DFT results

| Compound | Symmetry | System | Method | Remark | Result |
|---|---|---|---|---|---|
| AgAu2In2Pd3 | C222 | - | DFT (r2SCAN) | - | electronic density of states near the Fermi level (within about 0.2 eV) 0.332 states/eV per atom; VRH shear modulus G 29.76 GPa; Hill Young's modulus E_H 83.32 GPa; ν_H 0.400; longitudinal wave speed c_L in a polycrystal 3.731 km/s; S-wave velocity of the polycrystalline material 1.526 km/s |
| Au3GaSr2 | Pmm2 | - | r2SCAN+rVV10 | - | electronic density of states near the Fermi level (within about 0.2 eV) 0.573 states/eV per atom |
| Se6SnTaTi | P3m1 | - | vdW-DF-C09 | - | electronic density of states near the Fermi level (within about 0.2 eV) 0.338 states/eV per atom |
| MgPt6Ga | P4/mmm | - | MS2 | - | electronic density of states near the Fermi level (within about 0.2 eV) 0.629 states/eV per atom |
| A15 V3Ir | Pm-3n | +3% uniaxial strain along [001], other dimensions held | BEEF-vdW | - | electronic density of states near the Fermi level (within about 0.2 eV) 0.707 states/eV per atom; strain energy 15.66 meV/atom; uniaxial tensile stress (negative in compression) 12.12 GPa |
| Ti4Cr | I4/m | -1.5% biaxial strain in the (001) plane | DFT-PBEsol | - | electronic density of states near the Fermi level (within about 0.2 eV) 1.413 states/eV per atom; strain energy 4.800 meV/atom; mean in-plane stress σ_∥ (positive = tensile) -3.347 GPa |
| niobium hemicarbide | P-3m1 | under uniaxial strain of -1.2% in the [0001] direction | DFT (r2SCAN) | - | electronic density of states near the Fermi level (within about 0.2 eV) 0.353 states/eV per atom; average Fermi velocity 3.394 10⁵ m/s; strain energy 2.626 meV/atom; uniaxial tensile stress (negative in compression) -4.931 GPa |
| AgCa2Cd | Fm-3m | - | OFR2 | - | electronic density of states near the Fermi level (within about 0.2 eV) 0.773 states/eV per atom; average Fermi velocity 6.110 10⁵ m/s |
| CoNiB2 | Amm2 | at 4 GPa | DFT-PBEsol | - | electronic density of states near the Fermi level (within about 0.2 eV) 0.503 states/eV per atom; average Fermi velocity 3.346 10⁵ m/s; orientationally averaged unscreened plasma frequency 4.943 eV; directionally averaged resistivity–mean free path product 7.835 10⁻¹⁶ Ω m² |
| CaPt4YZn2 | P-6m2 | - | DFT (r2SCAN) | - | electronic density of states near the Fermi level (within about 0.2 eV) 0.372 states/eV per atom |
| AlMoSi | P3212 | same cell size and shape as TaAlSi | HISS | - | electronic density of states near the Fermi level (within about 0.2 eV) 0.436 states/eV per atom |
| Au2Ge2MgSr | P-3m1 | - | DFT (r2SCAN) | - | electronic density of states near the Fermi level (within about 0.2 eV) 0.347 states/eV per atom; orientationally averaged unscreened plasma frequency 4.583 eV; Drude ħω_p (ab-plane component) 4.782 eV; Drude plasma frequency for light polarized along c 4.156 eV; directionally averaged resistivity–mean free path product 16.95 10⁻¹⁶ Ω m²; basal-plane ρλ 16.09 10⁻¹⁶ Ω m² |
| CaLi2 | Fd-3m | - | DFT (r2SCAN) | - | electronic density of states near the Fermi level (within about 0.2 eV) 0.706 states/eV per atom; orientationally averaged unscreened plasma frequency 5.614 eV; directionally averaged resistivity–mean free path product 11.25 10⁻¹⁶ Ω m² |
| L10 titanium monoaluminide | - | under uniaxial strain of -1% in the [001] direction | hybrid DFT (HSE06) | - | electronic density of states near the Fermi level (within about 0.2 eV) 0.556 states/eV per atom; average Fermi velocity 5.431 10⁵ m/s; strain energy 0.952 meV/atom; uniaxial tensile stress (negative in compression) -1.670 GPa |
| RhV | P4/mmm | - | DFT (LDA) | - | electronic density of states near the Fermi level (within about 0.2 eV) 1.038 states/eV per atom; average Fermi velocity 4.605 10⁵ m/s |
| GaMnRh2 | Fm-3m | under uniaxial strain of -0.75% in the [001] direction | hybrid DFT (HSE06) | - | electronic density of states near the Fermi level (within about 0.2 eV) 0.266 states/eV per atom; spin polarization ratio near the Fermi energy 3.97 %; maximum atom-resolved spin moment 4.216 μB; strain energy 0.467 meV/atom; uniaxial tensile stress (negative in compression) -1.514 GPa |
| SiSn | R-3m | -0.5% uniaxial strain along [0001] | DFT-PBEsol | - | electronic density of states near the Fermi level (within about 0.2 eV) 0.261 states/eV per atom; average Fermi velocity 4.625 10⁵ m/s; strain energy 0.202 meV/atom; uniaxial tensile stress (negative in compression) -0.492 GPa |
| MoRh6Sn | P4/mmm | - | DFT (LDA) | - | electronic density of states near the Fermi level (within about 0.2 eV) 0.648 states/eV per atom |
| A15 SbTi3 | - | - | DFT (r2SCAN) | - | electronic density of states near the Fermi level (within about 0.2 eV) 1.594 states/eV per atom |
| AlFe2Mn | Fm-3m | - | PBEsol+SOC | not the ground state | electronic density of states near the Fermi level (within about 0.2 eV) 1.753 states/eV per atom; maximum atom-resolved spin moment 1.872 μB; largest single-atom μ_orb (magnitude) 0.069 μB |
| Ag5Al | P4/mmm | under uniaxial strain of +1.5% in the [100] direction | r2SCAN+rVV10 | - | electronic density of states near the Fermi level (within about 0.2 eV) 0.274 states/eV per atom |
| MoSSe3V | P3m1 | - | rVV10 | - | electronic density of states near the Fermi level (within about 0.2 eV) 0.179 states/eV per atom; spin polarization ratio near the Fermi energy -55.80 %; maximum atom-resolved spin moment 0.911 μB |
| As2BiY3 | P-3m1 | +1.6% biaxial strain in (0001), no Poisson relaxation | DFT (LDA) | - | electronic density of states near the Fermi level (within about 0.2 eV) 0.194 states/eV per atom |
| GeTaTi | I4/mmm | - | optB86b-vdW | - | electronic density of states near the Fermi level (within about 0.2 eV) 0.576 states/eV per atom |